1. amorphous HfO2 with 6.7 OH per nm², reaction MoOCl4 → MoOCl3* + Cl*, 1.19 nm² cell: HSE06-D3(BJ)//r2SCAN+rVV10 (remark: r2SCAN+rVV10 missed its lab check on barriers; a lower path may exist; a proton moves first, over the path's highest saddle; one patch of a glass that a learned potential made; other bonds change too) transition-state energy (relative to the separated reactants, after a proton's move) -2.03 eV